Computed values

Formula & Symmetry & System & Method & Hole effective mass m$_h$* harmonically averaged over directions [m0] \\
\hline
Sn$_3$S$_2$Se$_4$ & - & two-dimensional crystal & DFT-PBEsol & 0.397 \\
Ga2SSe2 & Cm & - & DFT (r2SCAN) & 0.818 \\